Formula  Symmetry  Case  Method  Remark  Result
monoclinic ZrO2  P21/c  Sr on Zr's site next to a vacancy of O, charge +1, spin 1/2, on the O site with 3 Zr at a mean 2.09 Å, about C1 symmetry, nucleus: O with 4 Zr at 2.17 to 2.27 Å, 2.82 Å from the atom with the most spin  HSE06 hybrid DFT  this charge is never the stable one  principal ¹⁷O hyperfine value (smallest in size) -0.64 MHz; principal ¹⁷O hyperfine value (middle in size) -0.67 MHz; principal ¹⁷O hyperfine value (largest in size) -11.3 MHz; core-polarization part of the isotropic ¹⁷O hyperfine coupling 2.76 MHz
HfZrO4 (hafnium zirconium oxide)  Pc, No. 7  Ta(Hf)–O(i), polar orthorhombic phase, Hf and Zr in alternate (001) planes, charge -2, spin 1/2, about C1 symmetry, nucleus: O with 2 Zr at 2.01 to 2.17 Å and 1 Ta at 2.10 Å, 2.1 Å from the atom with the most spin  PBEsol on HSE06 geometries  -  isotropic ¹⁷O hyperfine coupling a 1.75 MHz; axial ¹⁷O hyperfine coupling b (A∥ = a + 2b) -4.30 MHz; quadrupole coupling eQVzz/h of ¹⁷O 2.26 MHz; net spin on the atom (in its Voronoi cell) 0.047 electrons
bond scission (CH3)3CNH2(a) → (CH3)3CNH(a) + H(a) on Mo(110) with an ethylbenzene adlayer of 1.7 molecules/nm²  -  1.75 nm² cell, PhEt: ethylbenzene  harmonic transition-state theory on RPBE//rev-vdW-DF2  the barrier may be too high, as the path starts above the reactants' lowest state; the layer rearranges into a higher form than its reference, and a lower one may exist; the search may have missed a lower arrangement of the layer; may be too fast, as any rise to the separated fragments isn't counted  log10 of the forward rate constant in s⁻¹ (200 °C) 1.8; log10 of the forward rate constant in s⁻¹ (300 °C) 3.7; log10 of the forward rate constant in s⁻¹ (400 °C) 5.1
O_1 on Rh(111)  -  -  r2SCAN+rVV10  not checked against measurements; the slab's magnetism may be an artefact  adsorption energy from the free atom (negative if bound) -5.048 eV
the aqueous cleavage of the Si-O bond of Si(CH3)2-O in the ring Si(CH3)2O(SiH2O) (a cluster model of a low-k organosilicate) by H3PO4  -  3 further explicit waters, etchant at 1 mol/L, associative path  PBE0-D3(BJ)/SMD//B3LYP-D4  this method missed its lab check  Gibbs energy of the reactant complex relative to the separated reactants (25 °C) 21.0 kJ/mol; Gibbs energy of the first transition state relative to the separated reactants (Si-O forms, 25 °C) 31.5 kJ/mol; Gibbs energy of the first intermediate relative to the separated reactants (adduct, 25 °C) 26.9 kJ/mol; Gibbs energy of the second intermediate relative to the separated reactants (adduct, 25 °C) 46.7 kJ/mol; Gibbs energy of the third transition state relative to the separated reactants (Si-O breaks, 25 °C) 51.5 kJ/mol; Gibbs energy of the product complex relative to the separated reactants (25 °C) -89.3 kJ/mol
reaction CH3C(CH2)CH2* → tmm* + H* on Al-terminated NiAl(100)  -  tmm: trimethylenemethane  r2SCAN+rVV10//rev-vdW-DF2  the same calculation in rev-vdW-DF2 missed its lab check  activation barrier from the adsorbed reactant 0.86 eV
amorphous Ga-Zn-O with Ga:Zn = 1:5  -  O atom (bonded to 1 Ga and 2 Zn; 3.62 Å from the defect) at an O vacancy holding one H (charge -1; as H on metal; the missing O was bonded to 1 Ga and 3 Zn; nearest metals Ga at 1.6 Å, Zn at 1.8 Å, Zn at 2.1 Å, Zn at 2.7 Å and Ga at 3.2 Å)  LAK on r2SCAN geometries  such values missed their lab check; a learned potential made the glass; metals trap two of the electrons, and in HSE06 such forms are almost never as stable as charge +1  quadrupole coupling C_Q of ¹⁷O 3.73 MHz
thermal ALD of platinum films on Pt(111) from PtF6, with Si2H6 as the second reactant  -  doses: 10 Pa for 2 s then 100 Pa for 10 s, with 5 s purges  a mean-field microkinetic model on RPBE//rev-vdW-DF2 (worse than guessing on published processes)  this model missed its lab check; some by-products' volatility is assumed; saturation is unsure, as dense layers rebuild the surface; etching; that may be false, as this functional puts deposition too far uphill; etching may be this functional's error  net Pt growth per cycle (200 °C) -0.42 atoms/nm²; net Pt growth per cycle (300 °C) -210 atoms/nm²; net Pt growth per cycle (400 °C) -47000 atoms/nm²
Al3Hf  I4/mmm  free-standing 1.11 nm thick (001) film, D022 structure, 5 atomic layers, both faces Al-terminated, 300 K, current along [110]  r2SCAN meta-GGA  not checked against measurements  ballistic conductance per width (Fermi level shifted by -0.2 eV) 6.14 G₀/nm; ballistic conductance per width (Fermi level shifted by -0.1 eV) 6.27 G₀/nm; ballistic conductance per width (Fermi level shifted by +0.1 eV) 6.68 G₀/nm; ballistic conductance per width (Fermi level shifted by +0.2 eV) 5.90 G₀/nm
single Ir-for-Si substitution 5.0 Å under the mixed Si–Ti termination of TiSi(210)  -  axes b < c < a  RPBE on rescaled rev-vdW-DF2 geometries  the same calculation in rev-vdW-DF2 missed its lab check on pure metals  substitution energy (Ir taken from solid Ir, Si returned to solid Si) 0.63 eV
WSi2 (tungsten silicide)  I4/mmm, No. 139  Pd(W) defect  r2SCAN meta-GGA  not checked against measurements; may not be converged with the cell's size  solution energy (against bulk Pd and bulk W) 2.08 eV
interstitial oxygen near the interface between amorphous HfO2 and the underlying amorphous Al2O3  -  0.1 Å into the amorphous Al2O3 from interface 2, bonded to 1 Al + 2 Hf + 1 O at charge 0, bonded to 1 Al + 2 Hf at charge -2  r2SCAN meta-GGA  one site in one model; a metastable level in HSE06; not converged with the cell's size; the same calculation in HSE06 missed its lab check  transition level above valence band of amorphous HfO2 (0/-1) 0.98 eV; transition level above valence band of amorphous HfO2 (-1/-2) 0.82 eV
zinc-blende GaP  F-43m, No. 216  O(P)–H(i), charge +2, Cs symmetry  RPBE at r2SCAN's lattice  -  bond length O-H (at the defect, 64-site cell, one k-point) 0.980 Å
gaseous SnCl4(NHMe2)  -  name: tetrachloro(dimethylamine)tin  binary-encounter-Bethe (BEB) theory on G0W0 levels//ωB97X-D3(BJ)  not checked against measurements  total electron-impact ionization cross section at 12 eV 0.367 Å²; total electron-impact ionization cross section at 15 eV 3.54 Å²; total electron-impact ionization cross section at 20 eV 9.65 Å²; total electron-impact ionization cross section at 30 eV 18.1 Å²; total electron-impact ionization cross section at 50 eV 24.6 Å²; total electron-impact ionization cross section at 70 eV 25.7 Å²
zinc-blende SiGe  -  B(Si)–V(Si), an ordered alloy, net spin 1 μB at charge 0 and 2 μB at charge -1  DD-r2SCAN  the spin is unsure; such values missed their lab check  relaxation energy (charge 0, from the geometry of charge -1) 0.08 eV; Huang Rhys factor (charge 0, from the geometry of charge -1) 8.1; effective phonon energy (charge 0, along the 0/-1 configuration coordinate) 10 meV; relaxation energy (charge -1, from the geometry of charge 0) 0.11 eV; Huang Rhys factor (charge -1, from the geometry of charge 0) 9.9; effective phonon energy (charge -1, along the 0/-1 configuration coordinate) 12 meV
θ-Al2O3  C2/m, No. 12  Si(Al)–Si(Al), charge +1, spin 1/2, on the Al site with 4 O at a mean 1.77 Å and the Al site with 4 O at a mean 1.77 Å, about Cs symmetry, nucleus: Al with 6 O at 1.86 to 2.00 Å, 3.31 Å from the atom with the most spin  HSE06 hybrid DFT  this charge is never the stable one; the isotropic part lacks core polarization  principal ²⁷Al hyperfine value (smallest in size) 68.3 MHz; principal ²⁷Al hyperfine value (middle in size) 68.3 MHz; principal ²⁷Al hyperfine value (largest in size) 80.6 MHz
water-solvated [Fe(C2H3O2)2(H2O)4] complex  -  octahedral, quintet, ligand bound by 2 carboxyl O; ligand, in any protonation state: acetate  B3LYP-D4/C-PCM with no outer waters  -  highest harmonic wavenumber 3835 cm-1
α-quartz SiO2(0001) with 9.7 geminal silanols per nm²  -  etch step (*O)2SiF2 + HF(g) → (*O)SiF3 + *OH (HF breaking the Si-O back bond, with a neighbouring group of the surface as the proton's relay), 1.44 nm² cell  RPBE//r2SCAN+rVV10  r2SCAN+rVV10 missed its lab check on barriers; a higher saddle may lie on the way; the saddle covers only a later part of the step  activation barrier (from the adsorbed state) 1.51 eV
cubic Y2O3  Ia-3  Al on Y's site next to Si on Y's site, charge +1, C1 symmetry, local vibrational mode: the 2nd highest of 5, mainly a stretch of O-Si  HSE06 at r2SCAN's lattice  its lab check passed, but had no case like this  harmonic wavenumber 789 cm-1
Ni(CO) adsorbed on Si-terminated NiSi2(111) precovered with 15.6 Ni per nm²  -  1.15 nm² cell  optB88-vdW//rev-vdW-DF2  the same calculation in rev-vdW-DF2 missed its lab check on clean surfaces  formation energy (against Ni(s), CH4(g), H2O(g) and H2(g)) 1.39 eV; change in adsorption energy from the clean surface (positive if weaker) 0.50 eV
amorphous multicomponent oxide with In, Ga and Zn cations in a mole ratio of 3:1:1  -  Zn atom (bonded to 5 O at 1.94 to 2.15 Å), defect-free, quenched sample 8  HSE06 on r2SCAN geometries  such values missed their lab check; a learned potential made the glass  quadrupole coupling C_Q of ⁶⁷Zn 17.0 MHz
hydroxylated (-111) facet of m-HfO2 bearing 2.3 terminal and 2.3 bridging OH groups plus 2.3 adsorbed H2O per nm²  -  C atom (bonded to O and Mo; one of 6 alike) of intact adsorbed Mo(CO)6, coverage 0.76 per nm²  HSE06 ΔSCF on r2SCAN+rVV10 geometries  not checked against measurements; less sure, as electrons probably drifted into a level that the hole pulls down  core-level C 1s binding-energy shift (relative to C bonded to O and Mo in gaseous hexacarbonylmolybdenum) -0.43 eV
HfSiO4  I41/amd  Ti on Hf's site next to interstitial H, in its lowest form at each charge  HSE06 hybrid DFT  not checked against measurements  lowest principal value of the elastic dipole (positive if it expands the crystal) (charge +1, Fermi level at the valence band top) -10.5 eV; middle principal value of the elastic dipole (positive if it expands the crystal) (charge +1, Fermi level at the valence band top) -5.9 eV; highest principal value of the elastic dipole (positive if it expands the crystal) (charge +1, Fermi level at the valence band top) -1.9 eV
oxidation of the Ge–Si bond in the SiGe cluster model Ge(SiH3)(OH)F-SiH3 by HO2⁻ in water  -  3 further explicit waters, etchant at 1 mol/L, an alternative to the lowest path found, multistep oxidation  r2SCAN-D4/SMD//B3LYP-D4  this method missed its lab check; rough, as a constrained structure stands in for a saddle; ωB97M-V's barriers for Ge and SiGe are far above those from measured etch rates  Gibbs energy barrier at 25 °C (largest rise from the reactants or any minimum reached first) 35.7 kJ/mol